Calculations on the etch step (*Si)SiBr3 → *SiBr + SiBr2(g) (SiBr2 leaving; once the site has reacted with 2 HBr) on Si(100)-(2×1) slab fully Br-capped at the dimers, one Br per dimer atom (surface area of 1.18 nm² per cell) with transition-state theory on HSE06-D3(BJ)//r2SCAN+rVV10 with a CCSD(T) cluster correction (remark: r2SCAN+rVV10 missed its lab check on barriers; includes the strain of a crowded layer) yield a log10 of the rate constant of the barrier-crossing step at 25 °C, with k in s⁻¹ of -11.0, a log10 of the rate constant of the barrier-crossing step at 250 °C, with k in s⁻¹ of -0.5 and a log10 of the rate constant of the barrier-crossing step at 600 °C, with k in s⁻¹ of 5.1.
Calculations on the gas-phase dissociative electron attachment e⁻ + IrMe(CO)2 → Ir(CO)2⁻ + CH3 with r2SCAN-D4//ωB97X-D3(BJ) (remark: not checked against measurements) yield a minimum energy thermochemically required for the reaction at 0 K of 0.12 eV.
With rev-vdW-DF2, we obtain for Rh(211) slab with a NH2 adsorbate layer (in-plane cell area 1.07 nm²) an E_form per adsorbate (mean, 0.9 nm⁻², reference states NH3(g), H2(g)) of -0.99 eV, an E_form per adsorbate (mean, 3.7 nm⁻², reference states NH3(g), H2(g)) of -0.82 eV, an E_form per adsorbate (mean, 5.6 nm⁻², reference states NH3(g), H2(g)) of -0.67 eV, an E_form per adsorbate (mean, 7.5 nm⁻², reference states NH3(g), H2(g)) of -0.54 eV, an E_form per adsorbate (mean, 9.4 nm⁻², reference states NH3(g), H2(g)) of -0.39 eV and an E_form per adsorbate (mean, 11.2 nm⁻², reference states NH3(g), H2(g)) of -0.22 eV.
With B2GP-PLYP-D3(BJ)//ωB97X-D3(BJ), we obtain for the gas-phase dissociative ionization e⁻ + Rh(CO)(CNMe) → Rh(CO) + CNMe⁺ + 2 e⁻ (CNMe: methyl isocyanide) (remark: not checked against measurements) a minimum energy thermochemically required for the reaction at 0 K of 13.19 eV.
Calculations on the reaction SiH4* + Cl* → SiH3* + HCl* on Si-terminated C54-TiSi2(111) precovered with 7.3 Cl per nm² (in-plane cell area 1.36 nm²) with rev-vdW-DF2 (remark: this method missed its lab check on clean surfaces' barriers; the surface itself rearranges; the layer rearranges into a lower form than its reference; an adsorbed state may be short-lived; the layer has a lower arrangement that the search missed; the layer rearranges into a higher form than its reference, and a lower one may exist; may include a further rebuilding of the surface; a lower path may have been missed) yield an activation energy relative to the separately adsorbed reactants of 1.53 eV and an Ea of the reverse step, with the products adsorbed apart as the reference of 0.97 eV.
Calculations on an O atom (of a hydroxyl; neighbours Zn at 1.98 Å (which has 4 O), In at 2.32 Å (6 O), In at 2.37 Å (7 O); H at 0.990 Å; 0.99 Å from the defect) at interstitial H (charge -1; as a hydroxyl; nearest metals In at 2.6 Å, Zn at 2.6 Å, Ga at 2.7 Å, In at 2.7 Å and In at 2.7 Å) in amorphous InGaZnO4 (a-InGaZnO4) with r²SCAN (remark: such values missed their lab check; a learned potential made the glass; metals trap two of the electrons, and in HSE06 such forms are almost never as stable as charge +1) yield a ¹⁷O quadrupolar coupling constant C_Q of -4.65 MHz and an EFG asymmetry parameter η of 0.69.
With transition-state theory on rev-vdW-DF2//r2SCAN+rVV10, we obtain for the reaction MoCl5 → MoCl4* + Cl* on Cu2O(100) with a bridging OH density of 5.6 nm⁻², as a model of the native oxide on Cu (surface cell area 1.43 nm², p = 10 Pa) (remark: this method missed its lab check on sticking probabilities; a lower path may exist; a spin crossing wasn't calculated; an electron probably moves on adsorption; includes a rearrangement of the surface; with estimated vibrations) a log k (base 10, k in s⁻¹) for the surface reaction from the adsorbed state at 250 °C of 8.8.
With r²SCAN, we obtain for the H_i–Ca_Zr center in monoclinic ZrO2 (charge -1, C1 symmetry, atom: the defect's H, with 1 O, 1 Ca and 1 Zr as neighbours) a highest single-atom vibrational wavenumber with all other atoms frozen of 3116 cm⁻¹, a single-atom vibrational frequency along the axis of intermediate stiffness with all other atoms frozen of 1195 cm⁻¹ and an Einstein wavenumber along the softest principal axis (all other atoms fixed) of 738 cm⁻¹.
Calculations on O-deficient, Be-doped monoclinic ZrO2 (P21/c), 3.12% of cation sites holding Be and 1.56% of O sites empty for charge neutrality (epitaxially strained to the (111) plane of the polar phase at +2% biaxial strain, in its own lowest-energy orientation, single Zr31BeO63 SQS) with r2SCAN+rVV10 yield a ρ of 5.881 g/cm3 and an effective frequency of the polar phonons of 337 cm⁻¹.
With PBEsol ΔSCF on HSE06 geometries, we obtain for a Zn atom (bonded to 3 O at 1.90 to 1.95 Å; 3.5 Å into the amorphous InGaZnO4 from the interface) in a stack of amorphous SiO2 on an amorphous InGaZnO4 substrate (remark: atoms' shifts narrowly missed their lab check; one small model of the interface) a core-level shift (CLS) of Zn 2p from its mean binding energy at interior sites of the amorphous InGaZnO4 of 0.20 eV, an initial-state Zn 2p core-level shift with respect to the average line position inside the a-InGaZnO4 of 0.34 eV and a core-hole screening contribution to the Zn 2p shift with respect to the average line in the interior of the amorphous InGaZnO4 of -0.14 eV.
Calculations on the aqueous conversion of [Ga(C3H3O4)(H2O)5]²⁺ (octahedral, singlet, ligand bound by 1 carboxyl O, protonated at carboxyl O) to [Ga(C3H3O4)(H2O)4]²⁺ (octahedral, singlet, ligand bound by 2 carboxyl O, protonated at carboxyl O) (balanced by liquid water; ligand, in any protonation state: malonate) with r2SCAN-D4/SMD//B3LYP-D4 with no outer waters (remark: not checked against measurements) yield a change in standard Gibbs free energy at 25 °C of 8.7 kJ/mol.
With r2SCAN with a full core hole, we obtain for an O atom (neighbours Ga at 1.89 Å (which has 5 O), Ga at 1.94 Å (5 O), In at 2.05 Å (6 O)) in amorphous In-Ga-Zn oxide (In:Ga:Zn = 2:1:1) (defect-free, quenched sample 4, 1 eV broadening, energy scale calibrated to ZnO's measured peak) (remark: not checked against measurements; a learned potential made the glass) an O K-edge absorption cross section at the 1st of 3 peaks of 0.88 Mb, a maximum cross-section σ_max of O K-edge absorption peak 2 of 3 of 0.90 Mb and an O K-edge XANES peak cross-section (peak 3 of 3) of 0.47 Mb.
Calculations on the reaction O-MoCl4* + SiH4 → O-MoHCl3* + SiH3Cl (ligand swap with a co-reactant; following O-H* + MoCl5 → O-MoCl4* + HCl; the grafted Mo is bonded to one O of the surface) on α-cristobalite SiO2(101) surface with a single-silanol density of 4.9 nm⁻² (A = 1.63 nm² per surface cell) with transition-state theory on HSE06-D3(BJ)//r2SCAN+rVV10 (remark: not checked against measurements) yield a common logarithm of the barrier-crossing frequency per free site, in s⁻¹, from the gas at 1 Torr and 100 °C of -4.1, a common logarithm of the barrier-crossing frequency per free site, in s⁻¹, from the gas at 1 Torr and 200 °C of -2.8, a common logarithm of the barrier-crossing frequency per free site, in s⁻¹, from the gas at 1 Torr and 300 °C of -1.9, a common logarithm of the barrier-crossing frequency per free site, in s⁻¹, from the gas at 1 Torr and 400 °C of -1.2 and a log k (base 10, s⁻¹) referenced to the adsorbed state, T = 100 °C of 4.0.
Calculations on an extra Ca atom in amorphous SiO2 of ordinary density, built by bond switching (charge +1, Fermi level at mid-gap, mean over cells' lowest sites) with r2SCAN+rVV10 on r2SCAN geometries (remark: not checked against measurements; the glass is a bond-switching model) yield an E_sol vs. bulk Ca of -1.12 eV and a solution energy referenced to the isolated Ca atom of -3.36 eV.
With transition-state theory on optB88-vdW//r2SCAN+rVV10, we obtain for bis(cyclopentadienyl)dihydridomolybdenum adsorbed on a full inhibitor layer of acetic acid (bound by AcOH → C2H3O2* + ½ H2; 5.6 per nm²) on bare TiN(100) surface (surface cell area 1.78 nm², p = 10 Pa) (remark: not checked against measurements; with estimated vibrations) a log10 of the fractional coverage of physisorbed or chemisorbed intact molecules in equilibrium with the gas at 250 °C, not counting reactions of -7.7.
Calculations on a Zn atom (bonded to 4 O; 3.51 Å from the defect) at an O vacancy holding two H (charge 0; as two H on metals; the missing O was bonded to 4 In; nearest metals In at 2.3 Å, In at 2.6 Å, In at 2.6 Å, In at 2.8 Å and Zn at 3.0 Å) in amorphous In-Zn oxide (In:Zn = 1:2) with r²SCAN (remark: such values missed their lab check; a learned potential made the glass) yield a ⁶⁷Zn NMR quadrupolar coupling parameter C_Q of 32.3 MHz and an EFG asymmetry parameter η of 0.58.
With r2SCAN+rVV10, we obtain for Hf0.5Zr0.5O2:Al,W (6.25 and 3.12 cat%, respectively) in the monoclinic P21/c phase (fully relaxed, single Zr15Hf14Al2WO64 SQS) (remark: not checked against measurements) an isotropic aggregate bulk modulus, (KV + KR)/2 of 192 GPa and a GH of 89 GPa.
With HSE06 on r2SCAN geometries, we obtain for an O atom (neighbours Zn at 1.94 Å (which has 3 O), Zn at 2.07 Å (4 O), In at 2.12 Å (5 O), In at 2.22 Å (6 O); 2.93 Å from the defect) at an O vacancy (charge +1; the missing O was bonded to 1 In and 3 Zn; nearest metals Zn at 1.8 Å, Zn at 2.0 Å, Zn at 2.4 Å, In at 2.6 Å and Zn at 3.1 Å) in a-In-Zn-O (cation ratio In:Zn = 1:3) (remark: not checked against measurements; a learned potential made the glass; it may ionize in a larger cell; this form is never the stable one in HSE06) a one-third of the trace of the ¹⁷O hyperfine tensor of -47.0 MHz, a smallest-magnitude principal component of the oxygen-17 hyperfine interaction of -40.8 MHz, a ¹⁷O HFC tensor principal value of intermediate magnitude of -40.8 MHz and a principal value of A(¹⁷O) with the largest magnitude of -59.4 MHz.
With HSE06 on r2SCAN geometries, we obtain for the O atom (of those within 4 Å) whose 1s level changes most at an O vacancy holding one H (charge +1) in amorphous Ga-Zn oxide (Ga:Zn = 1:5) (remark: such values missed their lab check; a learned potential made the glass; some sites include a lasting rearrangement of the glass) an absolute value of C_Q(¹⁷O), averaged over 6 sites of 4.16 MHz, a minimum absolute nuclear quadrupole coupling constant C_Q of oxygen-17 among 6 sites of 2.02 MHz, a maximum absolute nuclear quadrupole coupling constant C_Q of oxygen-17 among 6 sites of 6.31 MHz and a site-to-site variation in the absolute ¹⁷O quadrupole coupling constant C_Q (1σ, 6 sites) of 1.76 MHz.
Calculations on a rutile TiO2 supercell (16 formula units) containing 1 oxygen vacancy and 2 Al substituting for Ti (lowest arrangement found, (001) film at -2% biaxial strain, space group Fmm2, the ideal rutile cell's axes a ≤ b, single domain at 0 K and fixed strain) with LDA (remark: the same calculation in r2SCAN+rVV10 missed its lab check; the rutile cell can't hold a distortion that may lower it; functionals disagree over twofold along one direction; functionals disagree on whether it's polar; the cell is polar, so this may be a frozen ferroelectric's response; undoped rutile TiO2 comes out much too soft) yield a mean zero-frequency dielectric permittivity ε(0) of 134, a static out-of-plane permittivity of 270, a static κ along the a axis of 65.7, a static dielectric tensor component εbb of 65.7 and a total (ionic + electronic) dielectric constant in the c direction of 270.
Calculations on gaseous GeBr3 (name: tribromogermyl radical) with binary-encounter-Bethe (BEB) theory on Hartree-Fock orbitals with an ωB97M-V threshold (remark: not checked against measurements) yield a maximum total electron-impact ionization cross section of 14.6 Å² and an electron energy E_max at peak ionization cross section of 62 eV.
Calculations on an ordered monolayer of the carboxylic acid C9H18O2 (R-COOH → RCOO* + ½ H2, R = octyl) on bare (111)-oriented gold surface (5.49 × 10¹⁴ molecules/cm², 2 per cell) with BEEF-vdW on rev-vdW-DF2 geometries (remark: not checked against measurements; without the herringbone reconstruction) yield a monolayer formation energy per molecule from the uncoated substrate and the vapor (negative values favorable) of 0.24 eV and a Φ_bare of 5.37 eV.
With a collision-limit estimate on PBE0-D3(BJ) with Lindemann falloff, we obtain for the gas-phase reaction Ti(C6H6)2 → Ti(C6H6) + C6H6 (remark: not checked against measurements; a ground state's spin is unsure; the products need a change of spin) a log10 of the upper-bound rate coefficient in s⁻¹ (300 °C, 100 Pa N2 buffer gas) of -7.3.
With rev-vdW-DF2, we obtain for the band of the antisymmetric Mo-O stretch of O bonded to Mo (one mode per cell) at the reacting site after the step Ge-H* + MoO2Cl2 → Ge-MoO2Cl* + HCl on Ge(100)-(2×1)-H phase with all dimers doubly occupied as H–Ge–Ge–H (in-plane cell area of 1.3 nm²) (remark: the product may have lower forms) a bond length averaged over the stretching bonds of 1.703 Å.